DFT results

Task: estimate the r²SCAN result for Hf$_2$Zr$_2$O in C2/m.
Answer: ΔE$_f$ -1.20 eV per atom

Q: What does r²SCAN give for Ba3InN in C2/m?
A: The ΔE$_f$ is -0.60 eV per atom.

Q: What does r2SCAN+rVV10 give for ReTeSe in F-43m?
A: The ΔE$_f$ is -0.31 eV per atom.

Q: What does r²SCAN give for ScZr$_2$N$_2$ in Immm?
A: The ΔE$_f$ is -1.60 eV per atom.

Task: estimate the r2SCAN+rVV10 result for Cu$_2$MoSe$_4$ in I-42m.
Answer: ΔE$_f$ -0.39 eV per atom

Q: What does r²SCAN give for Ta4CN in C2/m?
A: The ΔE$_f$ is -0.83 eV per atom.

Task: estimate the r2SCAN+U result for CsFeF$_3$ in C2/c.
Answer: ΔE$_f$ -2.76 eV per atom

Q: What does HSE06 give for AgCd$_2$AlSe$_4$ in Pmn2$_1$?
A: The ΔE$_f$ is -0.77 eV per atom.

Task: estimate the r²SCAN result for TiNb5C4 in C2/m.
Answer: ΔE$_f$ -0.66 eV per atom

Task: estimate the r²SCAN result for Ru3GaGe2 in P-3m1.
Answer: ΔE$_f$ -0.29 eV per atom

Task: estimate the r²SCAN result for TiNbB$_2$ in Amm2.
Answer: ΔE$_f$ -0.88 eV per atom

Task: estimate the r2SCAN+rVV10 result for Ge$_2$SeS in P-1.
Answer: ΔE$_f$ -0.24 eV per atom

Task: estimate the HSE06+D3 result for zircon-type lutetium orthovanadate in I4$_1$/amd.
Answer: ΔE$_f$ -3.09 eV per atom

Task: estimate the HSE06 result for matlockite-type barium fluorobromide in P4/nmm.
Answer: ΔE$_f$ -3.30 eV per atom

Task: estimate the r2SCAN+rVV10 result for Bi$_4$Te$_5$S in Cm.
Answer: ΔE$_f$ -0.27 eV per atom

As measured, NiSb2 (Pnnm) has a formation enthalpy of -74.1 kJ/mol (ε).
Task: estimate the r²SCAN result for nisbite (nickel diantimonide).
Answer: ΔE$_f$ -0.19 eV per atom

Q: What does r2SCAN+rVV10 give for ZnSiAsP in Cc?
A: The ΔE$_f$ is -0.33 eV per atom.

Task: estimate the r²SCAN result for MnRh$_4$Zn$_3$ in Pmmm.
Answer: ΔE$_f$ -0.44 eV per atom

Q: What does r2SCAN+rVV10 give for RbHg3Br7 in C2/m?
A: The ΔE$_f$ is -0.80 eV per atom.

Task: estimate the r²SCAN result for Cr3AlC2 in P-6m2.
Answer: ΔE$_f$ -0.02 eV per atom

Task: estimate the HSE06+D3 result for Al$_2$PbTe in I-42d.
Answer: ΔE$_f$ 0.04 eV per atom

Q: What does HSE06 give for CaLu$_2$O$_4$ in Fd-3m?
A: The ΔE$_f$ is -3.46 eV per atom.

Q: What does r²SCAN give for TiV2O4 in Fd-3m?
A: The ΔE$_f$ is -2.77 eV per atom.

When Al2TiO5 (Cmcm) is measured, the formation enthalpy is -2607 kJ/mol (298 K).
Q: What does r2SCAN+U give for beta-aluminum titanate in Cmcm?
A: The ΔE$_f$ is -3.34 eV per atom.

Q: What does r²SCAN give for V$_2$InC in P6$_3$/mmc?
A: The ΔE$_f$ is -0.44 eV per atom.

Task: estimate the r2SCANh result for Sr$_3$Al$_2$As$_4$ in C2/c.
Answer: ΔE$_f$ -1.20 eV per atom

Q: What does revTPSS give for VCr in Pm-3m?
A: The ΔE$_f$ is -0.07 eV per atom.

Q: What does r2SCAN+rVV10 give for HgCdSn$_2$Sb$_4$ in I-4?
A: The ΔE$_f$ is -0.01 eV per atom.

Q: What does r²SCAN give for Sc$_6$Te$_2$Se in C2/m?
A: The ΔE$_f$ is -1.00 eV per atom.

Q: What does PBEsol give for TiSnSi in C2/c?
A: The ΔE$_f$ is -0.31 eV per atom.

Task: estimate the PBEsol result for ScZrBi in I4/mmm.
Answer: ΔE$_f$ -0.56 eV per atom

Q: What does r2SCAN+rVV10 give for Cd3BeS4 in I-42m?
A: The ΔE$_f$ is -0.87 eV per atom.